When La$_{2}$(CN$_{2}$)$_{3}$ (space group #12) is calculated with r2SCAN, the density is 4.00 g/cm³, the energy above competing phases is -335 meV/atom and the cohesive energy is 6.33 eV/atom.